Calculations on Y5Sc3C2N2S4 [Cm] with HISS yield a calculated VBM–CBM gap of 0.0 eV.